DFT results

| Compound | System | Functional | Remark | Activation free energy at 25 °C (largest rise from the reactants or any earlier minimum) [kJ/mol] | log10 of the per-bond transition state theory rate in s⁻¹ at 25 °C in 1 M etchant |
|---|---|---|---|---|---|
| aqueous-phase silicon–oxygen bond scission by HF in silicon oxynitride modeled as the Si(NH$_2$)$_2$(OH)-OSiH$_3$ cluster | 1 M etchant, 3 more waters treated explicitly, associative channel | DLPNO-CCSD(T)/CBS//B3LYP-D4 plus ωB97M-V/SMD solvation | this method missed its lab check; probably overstates the barrier, as another protonated group would leave first | 78.8 | -1.0 |